Calculated properties

Q: What does DFT-HSE06 give for the C$_{\mathrm{Al}}$ defect in α-Al$_{2}$O$_{3}$ (R$\bar{3}$c) (in its lowest form at each charge) (remark: the supercell may bias an open shell's anisotropy; not checked against measurements)?
A: The Fermi level above E$_{V}$ at which the stable charge state changes between +1 and 0, for a hydrostatic volume change of -1.5% is 4.682 eV, the Fermi level above E$_{V}$ at which the stable charge state changes between +1 and 0, for a hydrostatic volume change of +1.5% is 4.802 eV, the CTL (+1/0) referenced to the valence band edge, -2% in-plane biaxial strain on (001) is 4.482 eV, the ε(+1/0) − E$_{VBM}$ under [100] uniaxial stress at -1% strain is 4.695 eV and the ε(+1/0) − E$_{VBM}$ under [100] uniaxial stress at +1% strain is 4.750 eV.

Q: What does DFT-HSE06 give for the O$_{\mathrm{i}}$ defect in monoclinic HfO$_{2}$ (in its lowest form at each charge) (remark: the supercell may bias an open shell's anisotropy; not checked against measurements)?
A: The Fermi level above E$_{V}$ at which the stable charge state changes between +1 and 0, for a hydrostatic volume change of -1.5% is 0.867 eV, the Fermi level above E$_{V}$ at which the stable charge state changes between +1 and 0, for a hydrostatic volume change of +1.5% is 1.009 eV, the CTL (+1/0) referenced to the valence band edge, -2% in-plane biaxial strain on (001) is 0.981 eV, the CTL (+1/0) referenced to the valence band edge, +2% in-plane biaxial strain on (001) is 0.918 eV, the ε(+1/0) − E$_{VBM}$ under [100] uniaxial stress at -1% strain is 0.921 eV and the ε(+1/0) − E$_{VBM}$ under [100] uniaxial stress at +1% strain is 0.954 eV.

Task: estimate the DFT-HSE06 result for the Si$_{\mathrm{Ga}}$-V$_{\mathrm{O}}$ associate in InGaZnO$_{4}$ (P2/m) (with its cations ordered, in its lowest form at each charge) (remark: the pair may not be bound; its two charges lie on unlike sites or axes; not checked against measurements).
Answer: Fermi level above E$_{V}$ at which the stable charge state changes between +3 and +1, for a hydrostatic volume change of -1.5% 2.159 eV, Fermi level above E$_{V}$ at which the stable charge state changes between +3 and +1, for a hydrostatic volume change of +1.5% 2.426 eV, CTL (+3/+1) referenced to the valence band edge, -2% in-plane biaxial strain on (001) 2.306 eV, CTL (+3/+1) referenced to the valence band edge, +2% in-plane biaxial strain on (001) 2.320 eV, ε(+3/+1) − E$_{VBM}$ under [100] uniaxial stress at -1% strain 2.268 eV and ε(+3/+1) − E$_{VBM}$ under [100] uniaxial stress at +1% strain 2.317 eV

Q: What does DFT-HSE06 give for the As$_{\mathrm{N}}$-As$_{\mathrm{N}}$ associate in wurtzite GaN (in its lowest form at each charge) (remark: not checked against measurements)?
A: The Fermi level above E$_{V}$ at which the stable charge state changes between +2 and +1, for a hydrostatic volume change of -1.5% is 1.190 eV, the Fermi level above E$_{V}$ at which the stable charge state changes between +2 and +1, for a hydrostatic volume change of +1.5% is 1.150 eV, the CTL (+2/+1) referenced to the valence band edge, -2% in-plane biaxial strain on (001) is 1.277 eV, the CTL (+2/+1) referenced to the valence band edge, +2% in-plane biaxial strain on (001) is 0.952 eV, the CTL (+2/+1) from the valence band edge at -1% strain, [100] uniaxial loading, most favourable orientation is 1.228 eV and the CTL (+2/+1) from the valence band edge at +1% strain, [100] uniaxial loading, most favourable orientation is 1.156 eV.

Task: estimate the DFT-HSE06 result for the Rh$_{\mathrm{i}}$ defect in 4H-SiC (in its lowest form at each charge) (remark: the spin is unsure; not checked against measurements).
Answer: Fermi level above E$_{V}$ at which the stable charge state changes between +1 and 0, for a hydrostatic volume change of -1.5% 1.359 eV, Fermi level above E$_{V}$ at which the stable charge state changes between +1 and 0, for a hydrostatic volume change of +1.5% 1.219 eV, CTL (+1/0) referenced to the valence band edge, -2% in-plane biaxial strain on (001) 1.350 eV, CTL (+1/0) referenced to the valence band edge, +2% in-plane biaxial strain on (001) 1.041 eV, CTL (+1/0) from the valence band edge at -1% strain, [100] uniaxial loading, most favourable orientation 1.206 eV and CTL (+1/0) from the valence band edge at +1% strain, [100] uniaxial loading, most favourable orientation 1.201 eV

Task: estimate the DFT-HSE06 result for Ta on Al's site in wurtzite AlN (P63mc) (in its lowest form at each charge) (remark: not checked against measurements).
Answer: Fermi level above E$_{V}$ at which the stable charge state changes between +2 and +1, for a hydrostatic volume change of -1.5% 3.330 eV, Fermi level above E$_{V}$ at which the stable charge state changes between +2 and +1, for a hydrostatic volume change of +1.5% 3.335 eV, CTL (+2/+1) referenced to the valence band edge, -2% in-plane biaxial strain on (001) 3.564 eV, CTL (+2/+1) referenced to the valence band edge, +2% in-plane biaxial strain on (001) 3.113 eV, CTL (+2/+1) from the valence band edge at -1% strain, [100] uniaxial loading, most favourable orientation 3.362 eV and CTL (+2/+1) from the valence band edge at +1% strain, [100] uniaxial loading, most favourable orientation 3.271 eV

Q: What does DFT-HSE06 give for the Cu$_{\mathrm{Zn}}$ defect in B4 ZnO (in its lowest form at each charge) (remark: not checked against measurements)?
A: The Fermi level above E$_{V}$ at which the stable charge state changes between +1 and 0, for a hydrostatic volume change of -1.5% is 0.177 eV, the Fermi level above E$_{V}$ at which the stable charge state changes between +1 and 0, for a hydrostatic volume change of +1.5% is 0.198 eV, the CTL (+1/0) referenced to the valence band edge, -2% in-plane biaxial strain on (001) is 0.245 eV, the CTL (+1/0) referenced to the valence band edge, +2% in-plane biaxial strain on (001) is 0.237 eV, the CTL (+1/0) from the valence band edge at -1% strain, [100] uniaxial loading, most favourable orientation is 0.181 eV and the CTL (+1/0) from the valence band edge at +1% strain, [100] uniaxial loading, most favourable orientation is 0.200 eV.

Task: estimate the DFT-HSE06 result for Co on Hf's site in HfZrO4 (Pc) (an ordered alloy, in its lowest form at each charge) (remark: the supercell may bias an open shell's anisotropy; not checked against measurements).
Answer: Fermi level above E$_{V}$ at which the stable charge state changes between -1 and -2, for a hydrostatic volume change of -1.5% 2.073 eV, Fermi level above E$_{V}$ at which the stable charge state changes between -1 and -2, for a hydrostatic volume change of +1.5% 1.929 eV, CTL (-1/-2) referenced to the valence band edge, -2% in-plane biaxial strain on (001) 2.116 eV, CTL (-1/-2) referenced to the valence band edge, +2% in-plane biaxial strain on (001) 1.905 eV, ε(-1/-2) − E$_{VBM}$ under [100] uniaxial stress at -1% strain 1.969 eV and ε(-1/-2) − E$_{VBM}$ under [100] uniaxial stress at +1% strain 2.026 eV

Q: What does DFT-HSE06 give for C on Si's site next to interstitial H in β-Si3N4 (P63/m) (in its lowest form at each charge) (remark: not checked against measurements)?
A: The Fermi level above E$_{V}$ at which the stable charge state changes between +1 and -1, for a hydrostatic volume change of -1.5% is 2.870 eV, the Fermi level above E$_{V}$ at which the stable charge state changes between +1 and -1, for a hydrostatic volume change of +1.5% is 2.873 eV, the CTL (+1/-1) referenced to the valence band edge, -2% in-plane biaxial strain on (001) is 2.860 eV, the CTL (+1/-1) referenced to the valence band edge, +2% in-plane biaxial strain on (001) is 2.884 eV, the CTL (+1/-1) from the valence band edge at -1% strain, [100] uniaxial loading, most favourable orientation is 2.889 eV and the CTL (+1/-1) from the valence band edge at +1% strain, [100] uniaxial loading, most favourable orientation is 2.869 eV.

Task: estimate the DFT-HSE06 result for the Sb$_{\mathrm{Si}}$-F$_{\mathrm{i}}$ associate in c-Si (in its lowest form at each charge) (remark: the pair may not be bound).
Answer: Fermi level above E$_{V}$ at which the stable charge state changes between +2 and 0, for a hydrostatic volume change of -1.5% 0.171 eV, Fermi level above E$_{V}$ at which the stable charge state changes between +2 and 0, for a hydrostatic volume change of +1.5% 0.233 eV, charge transition level ε(+2/0) relative to the VBM at -2% biaxial strain in the (001) plane, most favorable defect orientation 0.064 eV, charge transition level ε(+2/0) relative to the VBM at +2% biaxial strain in the (001) plane, most favorable defect orientation 0.092 eV, CTL (+2/0) from the valence band edge at -1% strain, [110] uniaxial loading, most favourable orientation 0.138 eV and CTL (+2/0) from the valence band edge at +1% strain, [110] uniaxial loading, most favourable orientation 0.197 eV

Task: estimate the DFT-HSE06 result for the Hg$_{\mathrm{Si}}$ defect in quartz (SiO$_{2}$) (P3$_{2}$21) (in its lowest form at each charge) (remark: the supercell may bias an open shell's anisotropy; not checked against measurements).
Answer: Fermi level above E$_{V}$ at which the stable charge state changes between -1 and -2, for a hydrostatic volume change of -1.5% 3.776 eV, Fermi level above E$_{V}$ at which the stable charge state changes between -1 and -2, for a hydrostatic volume change of +1.5% 3.757 eV, CTL (-1/-2) referenced to the valence band edge, -2% in-plane biaxial strain on (001) 3.758 eV, CTL (-1/-2) from the valence band edge at -1% strain, [100] uniaxial loading, most favourable orientation 3.751 eV and CTL (-1/-2) from the valence band edge at +1% strain, [100] uniaxial loading, most favourable orientation 3.740 eV

Task: estimate the DFT-HSE06 result for Ag on Mg's site in MgO (Fm-3m) (in its lowest form at each charge) (remark: the supercell may bias an open shell's anisotropy; not checked against measurements).
Answer: Fermi level above E$_{V}$ at which the stable charge state changes between 0 and -1, for a hydrostatic volume change of -1.5% 2.710 eV, Fermi level above E$_{V}$ at which the stable charge state changes between 0 and -1, for a hydrostatic volume change of +1.5% 2.576 eV, charge transition level ε(0/-1) relative to the VBM at -2% biaxial strain in the (001) plane, most favorable defect orientation 2.867 eV, charge transition level ε(0/-1) relative to the VBM at +2% biaxial strain in the (001) plane, most favorable defect orientation 2.590 eV, CTL (0/-1) from the valence band edge at -1% strain, [110] uniaxial loading, most favourable orientation 2.675 eV and CTL (0/-1) from the valence band edge at +1% strain, [110] uniaxial loading, most favourable orientation 2.589 eV